With SG4, we obtain for AuPt (space group P4/nmm) a density of states within about 0.2 eV of the Fermi level of 0.979 states/eV per atom, a mean Fermi velocity of 3.830 10⁵ m/s, a Drude plasma energy (mean over directions) of 5.885 eV, a Drude plasma energy (in the basal plane) of 6.337 eV, a Drude plasma energy (along c) of 4.857 eV and a resistivity times mean free path, ρλ (mean over directions) of 7.835 10⁻¹⁶ Ω m².
Calculations on In₅NP₂As₂ (space group R3m) ((0001) in-plane biaxial strain of -2.4%, no out-of-plane cell relaxation) with r2SCAN50 yield a calculated smallest direct gap of 1.427 eV, an energy relative to the unstrained cell of 17.37 meV/atom and a mean in-plane stress, positive in tension of -5.160 GPa.
With SCAN+rVV10, we obtain for MoRe₂S₅Se (space group Cm) a formation energy of -0.6 eV/atom.
With PET-OMAD-S (machine-learned potential), we obtain for Pt₂Mo (space group Immm) (-2% axial strain in the [010] direction) (remark: without LO-TO splitting) a highest zone-center phonon of 194 cm-1.
Calculations on Al₂In₂P₃As (space group R3m) (-1% axial strain in the [0001] direction) with HSE yield a calculated band gap of 1.7 eV.
Calculations on Zn2MnI6 (space group P-31m) with HSE yield a calculated band gap of 2.8 eV.
With r²SCAN, we obtain for InB₄PSb₄ (space group I-4) a volume of 19 Å³/atom.
Calculations on Al₆P₅As (space group C222) (+1.6% axial strain in the [010] direction) with r²SCAN yield an energy relative to the unstrained cell of 1.554 meV/atom and a uniaxial stress, positive in tension of 1.522 GPa.
With GGA-PBEsol, we obtain for Mg₂SeS (space group P-4m2) (superlattice period 4 + 4) a volume of 24 Å³/atom.
With DFT-LDA, we obtain for SnSi₄ (space group C2/m) a formation energy of 0.1 eV/atom.
Calculations on TlInCd2F4Cl2 (space group I4mm) (at 2 GPa) with HSE yield a calculated band gap of 2.5 eV.
With r²SCAN, we obtain for TlRb₂NaF₆ (space group R-3) (ε_biax = -0.75% in the (0001) plane) a volume of 17 Å³/atom.
Calculations on TiCuAl (space group P63/mmc) with EAM (force field) (remark: doubtful: it relaxed to a cell whose proportions differ from the given one's by over 8%) yield a shear modulus (Hill average) of 18.46 GPa, a Young's modulus (Hill average) of 49.96 GPa, an elastic constant C11 of 76.14 GPa, an elastic constant C12 of 47.23 GPa, an elastic constant C13 of 27.87 GPa and an elastic constant C33 of 166.6 GPa.
Calculations on IrSr₂ (space group Fm-3m) with r²SCAN yield a density of states within about 0.2 eV of the Fermi level of 0.887 states/eV per atom, a mean Fermi velocity of 3.568 10⁵ m/s, a shear modulus (Hill average) of 17.44 GPa, a Young's modulus (Hill average) of 45.90 GPa, an elastic constant C11 of 92.29 GPa and an elastic constant C12 of 16.12 GPa.
Calculations on AlBNAs (space group R3m) with GGA-PBEsol yield a formation energy of -0.6 eV/atom.
Calculations on cadmium germanium nitride (space group I-42d) (ε_biax = +0.8% in the (001) plane) with DD-r2SCANH yield a calculated band gap of 2.1 eV.